Computed values

a free-standing (010) film of 6 cation layers cut from monoclinic (P21/c) HfO2 (at +1.5% biaxial strain, bare) was studied in r2SCAN+rVV10 (remark: not checked against measurements), where its bond length averaged over cation layer 1 as counted from each of the two surfaces equals 2.092 Å, its bond length averaged over cation layer 2 as counted from each of the two surfaces equals 2.139 Å and its bond length averaged over cation layer 3 as counted from each of the two surfaces equals 2.128 Å.